Crystal & Case & Theory & Remark & Result \\
\hline
elemental silicon-I & Al–Te defect pair (Al$_\text{Si}$–Te$_\text{Si}$), total magnetic moment 0 μB for q = +1 and 1 μB for q = 0 & DD-r²SCAN & depends on the cell's size; such values missed their lab check & luminescence band width at 0 K for capture of an electron by the defect with charge +1 0.05 eV; emission bandwidth at 0 K for hole capture by a center of charge 0 0.07 eV \\
4H-carborundum & C–F defect pair (C$_\text{Si}$–F$_\text{C}$), Si at the h site, C at the k site, total moment 0 μB for q = +3 and 1 μB for q = +2, metastable geometry for q = +3 & DD-r²SCAN & such values missed their lab check & luminescence band width at 0 K for capture of an electron by the defect with charge +3 0.41 eV \\
diamond (carbon) & substitutional Na, total magnetic moment 0 μB for q = +1 and 1 μB for q = 0, metastable configuration at q = 0 & DFT-r2SCAN & the spin is unsure; may be a broken-symmetry spin state; such values missed their lab check & luminescence band width at 0 K for capture of an electron by the defect with charge +1 0.12 eV; emission bandwidth at 0 K for hole capture by a center of charge 0 0.17 eV \\
baddeleyite-type hafnium dioxide & N–vacancy defect pair (N$_\text{O}$–V$_\text{O}$), first O site 3-coordinate by Hf, mean 2.08 Å, second O site 3-coordinate by Hf, mean 2.08 Å, spin-only moments 1 μB (charge +2) and 0 μB (charge +1), charge +1 in a higher-lying local minimum & HISS & one charge is never the lowest (negative U); the host also self-traps holes; such values missed their lab check & emission bandwidth at 0 K for hole capture by a center of charge +1 0.54 eV \\